According to DFT (r2SCAN), monoclinic FePt2Pd6 (C2/m) has a mass per unit volume of 13.57 g/cm³, a mean nearest-neighbour distance of 2.702 Å, a lattice constant a of 8.691 Å, a cell length b of 3.895 Å, a c of 8.243 Å and a ∠(a, c) of the conventional cell of 107.9 deg.
According to hybrid DFT (HSE06), triclinic Cr4SbP7 (P1) (at 5 GPa) has a density of states N(E) averaged over approximately E_F ± 0.4 eV of 0.180 states/eV per atom.
At the TM level, orthorhombic Sn6TeSe (Pmm2) (remark: doubtful) shows a density of states N(E) averaged over approximately E_F ± 0.4 eV of 0.400 states/eV per atom.
According to PET-OMat-S (machine-learned potential), tetragonal NaNi2AlSe4 (I-42m) has an elastic stiffness constant C44 of 11.22 GPa, a Voigt-Reuss-Hill Poisson ratio ν_VRH of 0.358, a polycrystalline longitudinal elastic wave velocity v_l of 3.924 km/s, a transverse elastic wave velocity in the polycrystal of 1.847 km/s and a Debye temperature derived from elastic moduli of 222.3 K.
At the PET-MAD-S 1.6 (machine-learned potential) level, rhombohedral Cd3Hg2SSe4 (R3m) shows an E_f of -0.57 eV atom⁻¹.
At the hybrid DFT (HSE06) level, monoclinic AgFeBr2I2 (C2) shows a theoretical band-gap energy of 2.37 eV.
At the hybrid DFT (HSE06) level, hexagonal ScNi3Ga2 (P6_3/mmc) (remark: without LO-TO splitting) shows a highest-frequency Γ mode without LO–TO splitting of 258 cm-1.
At the DFT (PBEsol) level, trigonal Cs2PdNiH6 (P-3m1) (remark: doubtful: the gap is so narrow that the bands may be crossed or inverted) shows a theoretical band-gap energy of 0.10 eV.
At the AM05 level, monoclinic SrTi3O7 (P2_1/m) (+2% uniaxial strain along [100]) shows a theoretical E_g^dir of 2.796 eV.
According to DFT (PBEsol), rhombohedral Cd4SnSTe4 (R-3m) has an E_f of -0.31 eV atom⁻¹.
According to DFT (PBEsol), triclinic MoCo3SiGe3 (P1) (at 2.5 GPa) has a theoretical band-gap energy of 0.00 eV.
According to DFT (PBEsol), trigonal Co7Ni2Cu (P3m1) (-1.2% uniaxial strain along [0001]) has a magnetic moment per atom of 1.22 μB per atom.